Simulation summary

Task: estimate the r²SCAN result for AgRhS2 (R3m).
Answer: volume 18.2 Å^3/atom

Task: estimate the r²SCAN result for TiVGe (I4/mmm).
Answer: volume 15.1 Å^3/atom

Task: estimate the r²SCAN result for tetragonal Cu-Au-Al compound Cu4Au3Al4 (I4/mmm, #139).
Answer: volume 14.1 Å^3/atom

Q: What does r²SCAN give for tetragonal Sc-V-Ru compound ScV3Ru4 (P4/mmm, #123)?
A: The volume is 14.0 Å^3/atom.

Q: What does r²SCAN give for cubic CoRuP (cobalt ruthenium phosphide) (F-43m, #216)?
A: The volume is 12.7 Å^3/atom.

Task: estimate the r²SCAN result for tetragonal Ac2HfN2Se2 (I4/mmm, #139).
Answer: volume 21.5 Å^3/atom

Q: What does r²SCAN give for Ag5Zn3 (P4/mmm)?
A: The volume is 16.0 Å^3/atom.

Task: estimate the r²SCAN result for Na2ScInO4 (P2/m).
Answer: volume 12.0 Å^3/atom

Task: estimate the r2SCAN+rVV10 result for monoclinic HgPu(SO4)2 (C2/m, #12).
Answer: volume 16.9 Å^3/atom

Task: estimate the r²SCAN result for tetragonal Mg-V-Ru compound MgVRu2 (P4/mmm, #123).
Answer: volume 14.1 Å^3/atom

Task: estimate the r²SCAN result for orthorhombic ordered Ba0.5Sr0.5La2O4 (Pmc21, #26).
Answer: volume 17.3 Å^3/atom

Q: What does r²SCAN give for tetragonal CuMg2GaS4 (copper magnesium gallium sulfide) (I-42m, #121)?
A: The volume is 20.6 Å^3/atom.

Q: What does r²SCAN give for tetragonal Ta-Pd compound Ta3Pd2 (I4/mmm, #139)?
A: The volume is 16.7 Å^3/atom.

Q: What does r²SCAN give for trigonal RhRu2O6 (rhodium ruthenium oxide) (P321, #150)?
A: The volume is 10.3 Å^3/atom.

Task: estimate the r²SCAN result for orthorhombic RbK2H3 (rubidium potassium hydride) (Immm, #71).
Answer: volume 24.1 Å^3/atom

Task: estimate the r²SCAN result for orthorhombic W-Co-Pt compound WCoPt (Imm2, #44).
Answer: volume 13.8 Å^3/atom

Task: estimate the r²SCAN result for tetragonal Ba-Au-Ga compound Ba2AuGa7 (P-4m2, #115).
Answer: volume 22.5 Å^3/atom

Q: What does r²SCAN give for monoclinic CsPuH2F6 (C2/c, #15)?
A: The volume is 15.7 Å^3/atom.

Task: estimate the r²SCAN result for monoclinic Mg-In compound Mg5In (Cm, #8).
Answer: volume 22.6 Å^3/atom

Task: estimate the r²SCAN result for monoclinic KNb13O33 (potassium niobium oxide) (C2/m, #12).
Answer: volume 14.2 Å^3/atom

Q: What does r2SCAN+rVV10 give for C30H18N6 (P-1)?
A: The volume is 9.8 Å^3/atom.

Q: What does r²SCAN give for hexagonal TaCoB4 (tantalum cobalt boride) (P6/mmm, #191)?
A: The volume is 8.1 Å^3/atom.

Task: estimate the r²SCAN result for monoclinic Ba-Cu-In compound Ba3CuIn2 (C2/c, #15).
Answer: volume 38.4 Å^3/atom

Task: estimate the r²SCAN result for hexagonal Eu3MnAlS7 (europium manganese aluminum sulfide) (P63, #173).
Answer: volume 22.5 Å^3/atom

Task: estimate the r²SCAN result for tetragonal Pd-Cu-In compound Pd15Cu4In (P4/mmm, #123).
Answer: volume 14.5 Å^3/atom

Q: What does r²SCAN give for monoclinic FrPuSbO6 (C2/m, #12)?
A: The volume is 17.1 Å^3/atom.

Q: What does r²SCAN give for tetragonal Y5Te (yttrium telluride) (P4/mmm, #123)?
A: The volume is 31.1 Å^3/atom.

Q: What does r²SCAN give for SrTcF6 (R-3m)?
A: The volume is 13.4 Å^3/atom.

Task: estimate the r²SCAN result for orthorhombic BiRhTe (bismuth rhodium telluride) (Pmn21, #31).
Answer: volume 24.5 Å^3/atom

Q: What does r²SCAN give for tetragonal FeNi6Ge (iron nickel germanide) (P4/mmm, #123)?
A: The volume is 11.0 Å^3/atom.

Q: What does r²SCAN give for CoPd2Pt8 (C2/m)?
A: The volume is 14.9 Å^3/atom.

Q: What does r2SCAN+rVV10 give for monoclinic IrBi4Br2 (iridium bismuth bromide) (C2/m, #12)?
A: The volume is 31.4 Å^3/atom.